Crystal	Symmetry	Case	Method	Result
HfWTi2O8	Cmm2	-	PBE	DOS near E$_F$ (about ±0.4 eV) 0.358 states/eV per atom; near-E$_F$ spin polarization 44.79 %; largest atomic spin magnetic moment 0.870 μB
Mo$_6$NaSe$_8$	R-3	+3% biaxial strain in the (10-10) plane	PBEsol	DOS near E$_F$ (about ±0.4 eV) 0.513 states/eV per atom; energy difference ΔE with respect to the unstrained lattice 8.072 meV per atom; mean biaxial stress (tension positive) 2.299 GPa